| crystal | case | functional | remark | result |
|---|---|---|---|---|
| reaction of the F⁻ anion with the silicon nitride model compound Si(NH₂)F₂-NH₂ to break the Si–N bond under aqueous conditions | 3 further explicit waters, etchant at 1 mol/L, associative path | PBE0-D3(BJ)/SMD//B3LYP-D4 | this method missed its lab check | Gibbs energy of the seventh transition state relative to the separated reactants (Si-N breaks, 25 °C) 10.0 kJ/mol; Gibbs free energy of the product complex relative to the separated reactants at 25 °C -54.7 kJ/mol |
| the aqueous cleavage of the Si-N bond of Si(NHSiH3)F2-NHSiH3 (a cluster model of silicon nitride) by water (helped by H3PO4) | 3 further explicit waters, etchant at 1 mol/L, associative path | PBE0-D3(BJ)/SMD//B3LYP-D4 | this method missed its lab check | Gibbs energy of the seventh transition state relative to the separated reactants (H transfer, 25 °C) 21.3 kJ/mol; relative Gibbs energy of adduct IM7 at 25 °C (separated reactants = 0) 2.1 kJ/mol; Gibbs energy of the eighth transition state relative to the separated reactants (Si-N breaks, 25 °C) 27.2 kJ/mol; Gibbs free energy of the product complex relative to the separated reactants at 25 °C -32.9 kJ/mol |
| H₂PO₄⁻-promoted hydrolytic scission of the Si–N bond of the Si3N4 model cluster Si(NH₂)₃-NH₂ in water | 3 further explicit waters, etchant at 1 mol/L, associative path | ωB97M-V/C-PCM//B3LYP-D4 | this method missed its lab check | Gibbs energy of the seventh transition state relative to the separated reactants (Si-N breaks, 25 °C) -6.5 kJ/mol; Gibbs free energy of the product complex relative to the separated reactants at 25 °C -55.1 kJ/mol |
| H₃PO₄-aided reaction of Si(NH₂)F₂-NH₂ (SiN cluster model) with liquid water to break the Si-N bond | 3 further explicit waters, etchant at 1 mol/L, associative path | ωB97M-V/SMD//B3LYP-D4 | this method missed its lab check | Gibbs energy of the seventh transition state relative to the separated reactants (Si-N breaks, 25 °C) -29.9 kJ/mol; Gibbs free energy of the product complex relative to the separated reactants at 25 °C -93.0 kJ/mol |
| the aqueous cleavage of the Si-N bond of Si(NH2)2(OH)-NHSiH3 (a cluster model of silicon nitride) by water (helped by H2PO4⁻) | 3 further explicit waters, etchant at 1 mol/L, associative path | r²SCAN-D4/SMD//B3LYP-D4 | this method missed its lab check | Gibbs energy of the seventh transition state relative to the separated reactants (H transfer, 25 °C) -16.5 kJ/mol; relative Gibbs energy of adduct IM7 at 25 °C (separated reactants = 0) -25.7 kJ/mol; Gibbs energy of the eighth transition state relative to the separated reactants (Si-N breaks, 25 °C) -11.9 kJ/mol; Gibbs free energy of the product complex relative to the separated reactants at 25 °C -68.7 kJ/mol |
| reaction of the F⁻ anion with the silicon nitride model compound Si(NH₂)F₂-NHSiH₃ to break the Si–N bond under aqueous conditions | 3 further explicit waters, etchant at 1 mol/L, associative path | DLPNO-CCSD(T)/CBS//B3LYP-D4 plus ωB97M-V/SMD solvation | this method missed its lab check | Gibbs energy of the seventh transition state relative to the separated reactants (Si-N breaks, 25 °C) 20.5 kJ/mol; Gibbs free energy of the product complex relative to the separated reactants at 25 °C -46.8 kJ/mol |
| the aqueous cleavage of the Si-N bond of Si(CH3)(NH2)2-NHSiH3 (a cluster model of SiCN) by HF | 3 further explicit waters, etchant at 1 mol/L, associative path | ωB97M-V/C-PCM//B3LYP-D4 | this method missed its lab check | Gibbs energy of the seventh transition state relative to the separated reactants (Si-N breaks, 25 °C) 5.1 kJ/mol; Gibbs free energy of the product complex relative to the separated reactants at 25 °C -62.7 kJ/mol |
| H₃PO₄-aided reaction of Si(NHSiH₃)₂F-NHSiH₃ (SiN cluster model) with liquid water to break the Si-N bond | 3 further explicit waters, etchant at 1 mol/L, associative path | ωB97M-V/SMD//B3LYP-D4 | this method missed its lab check | Gibbs energy of the seventh transition state relative to the separated reactants (H transfer, 25 °C) 15.8 kJ/mol; relative Gibbs energy of adduct IM7 at 25 °C (separated reactants = 0) 12.8 kJ/mol; Gibbs energy of the eighth transition state relative to the separated reactants (Si-N breaks, 25 °C) 24.4 kJ/mol; Gibbs free energy of the product complex relative to the separated reactants at 25 °C -24.5 kJ/mol |